Computed values

Crystal & System & Functional & Remark & Result \\
\hline
amorphous oxide of In and Ga in the atomic ratio 2:1 & In atom (with a share of the trapped electrons; neighbours O at 2.13, 2.16, 2.23, 2.31 and 2.45 Å; nearest metal Ga at 2.72 Å; 1.86 Å from the defect) at an O vacancy (charge 0; the missing O was bonded to 2 In and 1 Ga; nearest metals Ga at 1.7 Å, In at 1.9 Å, In at 2.4 Å, In at 3.0 Å and Ga at 3.1 Å) & r2SCAN & a learned potential made the glass & defect-induced increase in the s-electron population of the atom's sphere 0.10 \\
Langmuir–Hinshelwood step AlI(a) + H(a) → Al(a) + HI(a) on the Al-terminated (101̄1) face of Ni₂Al₃ & - & rev-vdW-DF2 & this method puts whole depositions too far uphill & ΔE_r (each adsorbed species calculated separately) 1.74 eV \\